Sc₂AgGa₃ in Pmm2 / PET-OMat-S (machine-learned potential) / bulk modulus B 83 GPa
TaPdTe₃S in P3m1 / rVV10 / bulk modulus B 40 GPa
Li2InCl3 in Immm / PET-MAD-S 1.6 (machine-learned potential) / bulk modulus B 27 GPa
Hf₂ZrTa₃Cr₆ in Cmmm / DFT-PBEsol / bulk modulus B 172 GPa
TiSiC₂ in R3m / PET-OMat-S (machine-learned potential) / bulk modulus B 172 GPa
RbAlAsH in P3m1 / PET-OMat-S (machine-learned potential) / bulk modulus B 32 GPa
LiNbIrGa in F-43m / DFT-PBEsol / bulk modulus B 186 GPa
La₂Co₄SbAs₃ in Amm2 / DFT-PBEsol / bulk modulus B 115 GPa
ZrTaSnSe₆ in P3m1 / HSE06+D3(BJ) / bulk modulus B 46 GPa
Hg₃S₂Te in R3m / DFT-PBEsol / bulk modulus B 51 GPa
HgBeS2 in Cm / PET-OMat-S (machine-learned potential) / bulk modulus B 67 GPa
CdZnGeO4 in Imma / PET-OMat-S (machine-learned potential) / bulk modulus B 126 GPa
CsRbSiH₆ in F-43m / DFT-PBEsol / bulk modulus B 19 GPa
MgMoPd₆ in P4/mmm / DFT-PBEsol / bulk modulus B 187 GPa
Ag₂NiAl₃ in P4/mmm / DFT-HSE06 / bulk modulus B 109 GPa
Al₅N₂As₃ in Imm2 / DFT-PBEsol / bulk modulus B 103 GPa
SrZr₂Pt₂ in I4/mmm / DFT-PBEsol / bulk modulus B 108 GPa
BiSb₃P₄Te₄ in P1 / DFT (LDA) / bulk modulus B 22 GPa
Sr₂Cu₂Ga in Immm / DFT-PBEsol / bulk modulus B 35 GPa
Li₂SnO₃ in Cmmm / DFT-PBEsol / bulk modulus B 119 GPa
Cu₂IrZn in P4/mmm / SevenNet-0 (machine-learned potential) / bulk modulus B 161 GPa
NbVW in P-3m1 / DFT-HSE06 / bulk modulus B 229 GPa
SrPtPdZn in R3m / MACE-MPA-0 (machine-learned potential) / bulk modulus B 58 GPa
Pt2Rh3Au4 in Fmm2 / DFT-PBEsol / bulk modulus B 223 GPa
ZnGa₂Se₂S₂ in C2 / DFT-PBEsol / bulk modulus B 48 GPa
Mo₅IrAl₂ in P-4m2 / DFT-PBEsol / bulk modulus B 245 GPa
CaCrBr₅Cl in P1 / rVV10 / bulk modulus B 18 GPa
Cs₂KOI in P4/mmm / DFT (LDA) / bulk modulus B 25 GPa
RbAgZnSe₂ in Cmme / PET-MAD-S 1.6 (machine-learned potential) / bulk modulus B 21 GPa
NbTa₂Ge₂Si₄ in C222 / MACE-MPA-0 (machine-learned potential) / bulk modulus B 220 GPa
In₂Ga₃AlP₆ in Pmm2 / PET-MAD-S 1.6 (machine-learned potential) / bulk modulus B 74 GPa
Nb₂CP₂ in C2/m / rVV10 / bulk modulus B 169 GPa